PBE+D3(BJ) predicts that a sheet of InAgI2 has an electron affinity of 3.5 eV.